First-principles data

| compound | case | functional | remark | result |
|---|---|---|---|---|
| SiH3Cl on silicon-terminated tetragonal MoSi2(112) with a pre-existing PF3 coverage of 4.0 per nm² | lateral cell area: 1.24 nm² | r2SCAN+rVV10//rev-vdW-DF2 | the same calculation in rev-vdW-DF2 missed its lab check on clean surfaces; an adsorbed state may be short-lived; the layer has a lower arrangement that the search missed; the search may have missed a lower arrangement of the layer | adsorption energy (negative if bound) -0.45 eV; change in adsorption energy from the clean surface (positive if weaker) -0.11 eV |
| MgZnO2 in space group Pmc2₁ doped to 1.3×10²¹ cm⁻³ with Mo on the Mg sublattice (6.25% of sites) | ordered alloy, periodic array of neutral dopants, at the undoped r2SCAN lattice, site symmetry 1, no spin-orbit coupling | HSE06 on r2SCAN geometries | not checked against measurements; another form is close in energy, and other methods may prefer it | shift on doping of the lowest level into which the conduction band edge splits (majority spin) -0.978 eV; spectral weight of the lowest level into which the conduction band edge splits (majority spin) 9 %; shift on doping of the second-lowest level into which the conduction band edge splits (majority spin) -0.197 eV; spectral weight of the second-lowest level into which the conduction band edge splits (majority spin) 88 % |